Simulation summary

formula; case; theory; remark; substitution energy (Ti taken from solid Ti, Si returned to solid Si) [eV]; segregation energy (from the like site 4.9 Å deep, negative if this site is favored) [eV]
substitutional Ti at the Si site 0.3 Å below the Ni/Si-terminated NiSi(111) surface; Ti relaxes to an off-site position, axes chosen so that b < a < c; rev-vdW-DF2; this method missed its lab check on pure metals; 0.08; -0.46